Simulation summary

With PBEsol on HSE06 geometries, we obtain for F on O's site next to P on Si's site in HfSiO4 (I41/amd) (charge +1, spin 1/2, about Cs symmetry, nucleus: P with 3 O at 1.54 Å, part of the defect and with the most spin) (remark: this charge is never the stable one; the isotropic part lacks core polarization; in a test radical the isotropic part was over 25% off the all-electron value) an isotropic ³¹P hyperfine coupling a of 2330 MHz and an axial ³¹P hyperfine coupling b (A∥ = a + 2b) of 152 MHz.
With RPBE//rev-vdW-DF2, we obtain for CCHCH2CHCCHCHC(a) → CCHCHCHCCHCHC(a) + H(a) on the Pt(111) facet (remark: not checked against measurements) a reaction energy (each species adsorbed separately) of 0.31 eV.
With RPBE//r²SCAN+rVV10, we obtain for the reaction OH* + AcOH → OAc* + H2O (surface group's replacement) on a-InGaZnO4 at a surface coverage of 6.9 OH/nm² (1.16 nm² cell) (remark: not checked against measurements; one patch of a glass that a learned potential made) an adsorption energy before reaction (negative if bound) of -0.09 eV, a reaction energy (from the separated reactants to the separated products) of -0.27 eV, a reaction energy (from the separated reactants to the separated products, at the best site found) of -0.13 eV, a reaction energy (from the separated reactants to the adsorbed products, before desorption) of -0.03 eV and a desorption energy of the gaseous product of -0.24 eV.
Calculations on a Ga atom (neighbours O at 1.85, 1.88, 1.96, 2.01 and 2.17 Å; nearest metal Ga at 3.03 Å; 1.77 Å from the defect) at an O vacancy (charge +2; the missing O was bonded to 3 Ga; nearest metals Ga at 1.8 Å, Ga at 2.5 Å, Ga at 2.5 Å, Ga at 2.5 Å and Ga at 3.1 Å) in amorphous form of Ga2O3 with HSE06 ΔSCF on r²SCAN geometries (remark: not checked against measurements; a learned potential made the glass; includes a lasting rearrangement of the glass; without the cell's charged background, about 0.2 eV higher per unit of positive charge) yield a core-level Ga 2p binding-energy shift (relative to its element's mean in the defect-free film) of 0.78 eV.
Calculations on substitutional zinc (Zn_Hf) near the interface in an amorphous HfO2-on-In3GaZn2O8 stack, both layers amorphous (1.7 Å into the amorphous HfO2 from interface 2, at a site bonded to 6 O) with hybrid DFT (HSE06) (remark: one site in one model) yield a net spin moment (charge state +2) of 0.00 μB, a length of the Zn atom's shortest bond, to O (charge state +2) of 1.919 Å and an intrinsic atomic orbital (IAO) charge of the Zn atom (charge state +2) of 1.52 e.
With DFT (r2SCAN), we obtain for Mg on Si's site next to Si on N's site in beta-Si3N4 (P63/m) (in its lowest form at each charge) (remark: not checked against measurements) a lowest principal value of the elastic dipole (positive if it expands the crystal) (charge +3, Fermi level at the valence band top) of -12.0 eV, a middle principal value of the elastic dipole (positive if it expands the crystal) (charge +3, Fermi level at the valence band top) of 1.2 eV and a highest principal value of the elastic dipole (positive if it expands the crystal) (charge +3, Fermi level at the valence band top) of 16.1 eV.
Calculations on diffusion of the Al self-interstitial along the (112)[1-10] symmetric tilt grain boundary in θ-CuAl2 with RPBE (remark: not checked against measurements; the defect's lowest form includes an antisite, and might come apart; a path might leave an antisite behind; may depend on the cell's width) yield a migration barrier (along [11-1]) of 0.85 eV, a migration barrier in the easiest direction minus the bulk's of 0.13 eV and a migration barrier in the easiest direction minus the bulk's, plus the segregation energy of -0.77 eV.
Calculations on the point defect As_Se in α-bismuth(III) selenide (on the 6c site with 3 Bi neighbours at a mean 2.85 Å, with the pure elements as reservoirs) with r²SCAN+rVV10 with HSE06 band edges (remark: not checked against measurements) yield a formation energy with Fermi level in mid gap of 1.24 eV and a most stable charge with Fermi level in mid gap of -1 e.
Calculations on the gas-phase protolysis Ti(N(CH3)2)2Cl2 + CH3OH → Ti(N(CH3)2)(CH3O)Cl2 + HN(CH3)2 with PBE0-D3(BJ)//ωB97X-D3(BJ) (remark: the same calculation in ωB97M-V missed its lab check on activation energies) yield an activation enthalpy at 298 K (from separated reactants, singlet path) of -9.0 kJ/mol.
With B2GP-PLYP-D3(BJ)//ωB97X-D3(BJ), we obtain for the gas-phase ion-pair formation e⁻ + TeMePh → TePh⁻ + CH3⁺ + e⁻ (remark: not checked against measurements) a thermochemical threshold energy at 0 K of 9.83 eV.
With DLPNO-CCSD(T)/CBS//B3LYP-D4 plus ωB97M-V/SMD solvation, we obtain for Si–N bond cleavage by F⁻ in the silicon nitride cluster model Si(NH2)3-NH2 in aqueous solution (1 further explicit water, etchant at 1 mol/L, associative path) (remark: this method missed its lab check; the change with temperature is unreliable; with so few waters the barrier may be far off; ωB97M-V's Si-N barriers are far below those from measured etch rates) a log10 of the Eyring rate per bond in s⁻¹ (80 °C, 1 mol/L of etchant) of 3.8.
With HISS, we obtain for substitutional nitrogen (N_O) near the interface in an amorphous SiO2-on-InGaZnO4 stack, both layers amorphous (2.5 Å into the amorphous InGaZnO4 from interface 1, at a site bonded to 1 Ga + 1 In + 1 Zn) (remark: one site in one model; a metastable level in HSE06; a nearby site is lower; a lower state of another sort isn't counted; includes a wider rearrangement of the stack; not converged with the cell's size; an unsure charge correction; its depth differs with its charge; the same calculation in HSE06 missed its lab check) a transition level above valence band of amorphous InGaZnO4 (+5/+4) of 2.33 eV.
With hybrid DFT (HSE06), we obtain for a germanium vacancy (V_Ge) near the interface of SiO2 with (110)-oriented Si0.75Ge0.25 biaxially strained to match silicon (2.9 Å into the Si0.75Ge0.25 from interface 1, at a site bonded to 1 Ge + 3 Si) (remark: one site in one model; the defect moves or rebonds away from this site; this method missed its lab check) an isotropic Ge-73 hyperfine coupling of the atom with the most spin (charge state -3) of -285.3 MHz.
Calculations on the reaction Sc(Me-amd)3* → Sc(Me-amd)2* + Me-amd* on Al/Sc-terminated Al3Sc(111) (Me-amd: N,N'-dimethylacetamidinate) with harmonic transition-state theory on RPBE//rev-vdW-DF2 yield a log10 of the reaction probability per collision from the gas (300 °C) of -14.4.
With r²SCAN+rVV10, we obtain for rock salt GaN with Mg on 4.17% of the cation sites and Ta on 2.08% of the cation sites (stress-free, one quasi-random Ga45Mg2TaN48 cell) (remark: not checked against measurements) a lattice constant a of 4.222 Å.
With LAK on r²SCAN geometries, we obtain for an O vacancy holding one H (charge 0; as H on metal; the missing O was bonded to 2 In and 2 Zn; nearest metals Zn at 1.8 Å, In at 2.1 Å, Zn at 2.5 Å, In at 2.5 Å and Zn at 3.7 Å) in In-Ga-Zn oxide (amorphous, 3:1:1 metal atomic ratio) (remark: not checked against measurements; a learned potential made the glass; it may ionize in a larger cell; this form is never the stable one in HSE06) a standard deviation of the whole ESR pattern from In, Ga and H hyperfine splittings of 155.2 mT, a standard deviation of the whole ESR pattern from In, Ga and H hyperfine splittings (without the nucleus that adds most) of 21.5 mT and a participation ratio of the spin (as a share of a cell of about 170 atoms) of 0.025.
Calculations on one impact of a neutral 50 eV Ar atom on rearranged form of amorphous SiO2 with F (incident along the normal, aimed at a point 0.1 Å from the highest Si atom, on a line that passes 0.89 Å from F 0.8 Å above the top and 0.10 Å from Si 0.4 Å below the top, slab at 0 K) with r²SCAN molecular dynamics (remark: one trajectory, not a mean; a learned potential made the glass) yield a greatest depth of the Ar (below the host's highest atom, negative above it) of -0.66 Å, a closest approach of the projectile to any F atom of 1.50 Å, a closest approach of the projectile to any O atom of 1.78 Å, a closest approach of the projectile to any Si atom of 1.54 Å, a greatest recoil energy of any of the slab's O atoms of 7.33 eV and a greatest recoil energy of any of the slab's Si atoms of 6.84 eV.
Calculations on the breaking of the silicon-silicon bond in Si(SiH3)F2-SiH3 (a molecular model of silicon) by the HF2⁻ ion in water (no further explicit waters, etchant at 1 mol/L, associative path) with r²SCAN-D4/SMD//B3LYP-D4 (remark: this method missed its lab check; the change with temperature is unreliable; with so few waters the barrier may be far off) yield a log10 of the Eyring rate per bond in s⁻¹ (80 °C, 1 mol/L of etchant) of 4.8.
With rev-vdW-DF2, we obtain for an ordered monolayer of the carboxylic acid C9H18O2 (R-COOH → RCOO* + ½ H2, R = octyl) on clean Al(111) (4.84 molecules per nm², 1 per cell) a number of gauche bonds in the tails of 0 per cell, a mean number of bonds to the surface of 2 per molecule and a mean bond length from the molecule's O to the surface's Al of 1.92 Å.
Calculations on an ordered monolayer of the amine C18H39N (R-NH2 → RNH2*, R = octadecyl) on clean Ag(111) (5.56 molecules per nm², 2 per cell) with BEEF-vdW on rev-vdW-DF2 geometries (remark: not checked against measurements; not every molecule is bonded to the surface) yield a reaction energy per molecule (from the uncoated surface and the gas, negative if favourable) of -1.30 eV.
Calculations on the gas-phase dissociative ionization e⁻ + Ru(CO)4(py) → Ru(CO)3(py) + CO⁺ + 2 e⁻ (py: pyridine) with ωB97M-V//ωB97X-D3(BJ) (remark: not checked against measurements) yield a thermochemical threshold energy at 0 K of 15.33 eV.
Calculations on La,Y-codoped m-HfO2 (P21/c), 3.12% La and 3.12% Y per cation site, compensating V_O on 1.56% of O sites (stress-free, one quasi-random Hf30LaYO63 cell) with DFT (LDA) yield a mean static permittivity (at fixed strain) of 17.8, a lowest principal static permittivity (at fixed strain) of 14.9, a middle principal static permittivity (at fixed strain) of 18.6 and a highest principal static permittivity (at fixed strain) of 19.9.
With r²SCAN on r²SCAN+rVV10 geometries, we obtain for a surface Al atom (bonded to F and 4 O, and to As of the adsorbate; 1.8 Å below the adsorbate-free surface's top heavy atom) beside intact adsorbed AsH3 on F-terminated amorphous Al2O3 (7.2 F nm⁻²) (coverage 0.90 per nm²) (remark: one small patch, and a learned potential made the glass; the surface is metastable, as it has a lower form) a Bader charge of Al (ground state) of 2.50 e and a Bader charge of Al (with the core hole, counting its charge) of 2.81 e.
Calculations on the reaction Se-Se + HF → Se-F + H-Se of one molecule with one Se-Se bond in amorphous As2Se3 (lowest found in a search over such bonds) with r²SCAN on r²SCAN+rVV10 geometries (remark: barely checked against measurements; a learned potential made the glass; probably about 0.2 eV too low, to judge by coupled cluster on molecules; the attacked bond doesn't fully break; a higher saddle may lie on the way) yield a transition-state energy (relative to the free gas and the empty glass) of 1.63 eV.
With r²SCAN+rVV10//rev-vdW-DF2, we obtain for the dissociation of adsorbed SiHCl3 into adsorbed SiCl3 and H on the C-covered, Si-terminated Mo3Si(110) surface (8.9 C nm⁻²) (1.35 nm² cell) (remark: the same calculation in rev-vdW-DF2 missed its lab check on clean surfaces' barriers; the surface itself rearranges; an adsorbed state may be short-lived; may include a further rebuilding of the surface) a reverse activation barrier from the separately adsorbed products of 1.77 eV.
With PBEsol ΔSCF on r²SCAN+rVV10 geometries, we obtain for a C atom (bonded to 3 C and N; one of 2 alike) of intact adsorbed Mo(NtBu)2(NMe2)2 on Ru(0001), with a quarter layer of O in hcp hollows (2×2) (coverage 0.57 per nm²) (remark: its lab check passed, but had no case like this) a core-level C 1s binding energy (from the Fermi level, calibrated to one measured line) of 285.80 eV.
Calculations on volume diffusion of F in fcc Rh with DFT (r2SCAN) (remark: this method missed its lab check) yield an activation energy including any defect formation of 2.46 eV.
Calculations on Ni on Y's site in cubic Y2O3 (Ia-3) (charge 0, spin 1/2, on the Y site with 6 O at a mean 2.28 Å, about Ci symmetry, nucleus: Ni with 4 O at 2.00 Å, part of the defect and with the most spin) with r²SCAN on HSE06 geometries (remark: transition-metal guests' couplings missed their lab check; much of the isotropic part may be the PAW potential's error; the orbital term is left out, and may be large) yield an isotropic ⁶¹Ni hyperfine coupling a of 4.95 MHz.
With hybrid DFT (HSE06), we obtain for the point defect Mg_i in cadmium telluride (CdTe) a distance from the Mg atom to its nearest neighbour, Te (charge +2) of 2.78 Å.
Calculations on the Ta_W-H_i associate in 2H-tungsten diselenide (2H polytype, at the measured lattice, charge 0, C2v symmetry, local vibrational mode: the 3rd highest of 3) with RPBE yield a harmonic wavenumber of 745 cm-1.
Calculations on the gas-phase protolysis Co(EtCp)2 + HI → Co(EtCp)I + EtCpH (EtCpH: 1-ethylcyclopentadiene) with transition-state theory with Eckart tunneling on r²SCAN-D4//ωB97X-D3(BJ) (remark: the same calculation in ωB97M-V missed its lab check on rates; needs a change of spin, so may be far slower) yield a log10 of the rate constant in cm³ molecule⁻¹ s⁻¹ (100 °C, quartet path, high-pressure limit) of -25.4, a log10 of the rate constant in cm³ molecule⁻¹ s⁻¹ (200 °C, quartet path, high-pressure limit) of -22.8, a log10 of the rate constant in cm³ molecule⁻¹ s⁻¹ (300 °C, quartet path, high-pressure limit) of -21.1 and a log10 of the rate constant in cm³ molecule⁻¹ s⁻¹ (400 °C, quartet path, high-pressure limit) of -19.9.
With rev-vdW-DF2, we obtain for Si3H8* dissociation to SiH3SiH2SiH2* + H* on the Ru/Si termination of CsCl-type RuSi(110), Si-precovered at 14.4 nm⁻² (0.97 nm² cell) a Si-H distance in the transition state (breaking bond) of 1.76 Å, a magnitude of the transition state's imaginary frequency (rigid slab) of 299 cm-1, a net Bader charge on the adsorbate in the transition state of -0.32 e and a zero-point correction to the forward barrier of -0.10 eV.